At the HSE06 hybrid DFT level, AuGaSeS (C2) (remark: doubtful: it includes the strain energy of another functional's geometry) shows an alloy formation enthalpy from the I-42m parent compounds AuGaSe2 and AuGaS2 of -1.395 meV atom⁻¹.